hydroxylated α-cristobalite SiO2(101) (single silanols, 4.9 OH/nm²), C atom (in a molecule with no bond to the surface; bonded to 3 H and C) of intact adsorbed (1,5-cyclooctadiene)(ethylcyclopentadienyl)iridium, coverage = 0.61/nm2; HSE06 ΔSCF on r2SCAN+rVV10 geometries (remark: not checked against measurements); core-level C 1s binding-energy shift (relative to C bonded to 3 H and C in gaseous Ir(EtCp)(cod)) 0.10 eV